At the HSE06 level, Cs2 F5 H1 Mn1 (I4mm, No. 107) (remark: doubtful: it includes the strain energy of another functional's geometry) shows a mixing energy relative to Cs$_{2}$MnF$_{6}$ and Cs$_{2}$MnH$_{6}$ in the Fm-3m structure of -36.39 meV/atom.